DFT results

1. AlH2Br/Mo(110): rev-vdW-DF2 (remark: some starts fell apart, so it may be short-lived) adsorption-induced change in zero-point energy 0.04 eV, Bader net charge Q_ads -0.28 e, Δφ on adsorption at 1.12 nm² per adsorbate 0.41 eV, top harmonic vibrational frequency of the adsorbed species 1476 cm^-1